Computed values

formula, symmetry, system, theory, result
monoclinic ordered Ru3Al2Si0.5Ge0.5, C2/m, "+1% uniaxial strain along [100], other dimensions held", r2SCAN, calculated electronic band gap 0.00 eV
tetragonal Ga6NiSr, P4/mmm, on the lattice of CaNiGa6, HSE06, DOS within ~0.2 eV of EF 0.239 states/eV per atom; arithmetic mean of the Voigt and Reuss shear moduli 43.90 GPa; E_Hill 112.2 GPa; C11 156.3 GPa; C12 34.05 GPa; C13 55.75 GPa
trigonal As4Se7Sn, P-3m1, -, HSE06, calculated Eg (direct) 0.613 eV
PbCd4Se5, Imm2, -3% uniaxial strain along [001], TM, electron band mass 0.65 mₑ
trigonal CaF6InV, P312, -, SevenNet-l3i5 (machine-learned potential), V/N 19.0 A^3/atom
orthorhombic ordered Ge0.5Sn0.25Si0.25O2, Imm2, -, r2SCAN, E_form -2.06 eV per atom
ScPtSi, I41md, -, PBEsol, DOS within ~0.2 eV of EF 0.625 states/eV per atom
monoclinic Ag2CaO4Sn, P2/m, on the lattice of K2CaSnO4, HSE06, calculated Eg (direct) 1.207 eV
trigonal Cl6Hf2Rb, P-31m, -, PET-OMat-S (machine-learned potential), V/N 29.3 A^3/atom
tetragonal AuIrNi6, P4/mmm, on the lattice of IrNi6Cu, PBEsol, net spin moment 0.17 μB per atom
CsCl-type RuTi, -, +6.75% shear strain between [110] and [001], AM05, DOS within ~0.2 eV of EF 0.255 states/eV per atom; mean Fermi speed 7.312 10⁵ m/s; energy difference ΔE with respect to the unstrained lattice 18.57 meV/atom; tangential stress 6.377 GPa
rhombohedral BaCrF6, R-3m, spins ferromagnetic, r2SCAN, E_form -3.36 eV per atom